{"formula": "orthorhombic perovskite CaO3Zr", "xc": "G₀W₀@r²SCAN (with r²SCAN's spin-orbit coupling added)", "theoretical least direct gap by G0W0 with spin-orbit coupling [eV]": 6.26, "theoretical excess of the least direct gap over the band gap by G0W0 with spin-orbit coupling [eV]": 0.00}
{"formula": "orthorhombic perovskite O3SrZr", "sg": "Pnma, No. 62", "xc": "G₀W₀@r²SCAN (with r²SCAN's spin-orbit coupling added)", "theoretical least direct gap by G0W0 with spin-orbit coupling [eV]": 5.92, "theoretical excess of the least direct gap over the band gap by G0W0 with spin-orbit coupling [eV]": 0.03}
{"formula": "Lu2Se2S", "sg": "Fddd", "xc": "G₀W₀@r²SCAN (with r²SCAN's spin-orbit coupling added)", "theoretical least direct gap by G0W0 with spin-orbit coupling [eV]": 2.60, "theoretical excess of the least direct gap over the band gap by G0W0 with spin-orbit coupling [eV]": 0.08}
{"formula": "AlO3Sc perovskite", "xc": "G₀W₀@r²SCAN", "theoretical least direct gap by G0W0 with spin-orbit coupling [eV]": 7.84, "theoretical excess of the least direct gap over the band gap by G0W0 with spin-orbit coupling [eV]": 0.15}
{"formula": "Ga2MgN4Si", "sg": "I-42m, No. 121", "xc": "G₀W₀@r²SCAN (with r²SCAN's spin-orbit coupling added)", "theoretical least direct gap by G0W0 with spin-orbit coupling [eV]": 4.82, "theoretical excess of the least direct gap over the band gap by G0W0 with spin-orbit coupling [eV]": 0.19}
{"formula": "AlN", "sg": "F-43m", "xc": "G₀W₀@r²SCAN", "theoretical least direct gap by G0W0 with spin-orbit coupling [eV]": 6.32, "theoretical excess of the least direct gap over the band gap by G0W0 with spin-orbit coupling [eV]": 0.97}
{"formula": "MoO5Sr2", "sg": "P1, No. 1", "xc": "G₀W₀@r²SCAN (with r²SCAN's spin-orbit coupling added)", "theoretical least direct gap by G0W0 with spin-orbit coupling [eV]": 4.84, "theoretical excess of the least direct gap over the band gap by G0W0 with spin-orbit coupling [eV]": 0.11}
{"formula": "Ag2GaBSe4", "sg": "I-4", "xc": "G₀W₀@r²SCAN (with r²SCAN's spin-orbit coupling added)", "theoretical least direct gap by G0W0 with spin-orbit coupling [eV]": 1.96, "theoretical excess of the least direct gap over the band gap by G0W0 with spin-orbit coupling [eV]": 0.00}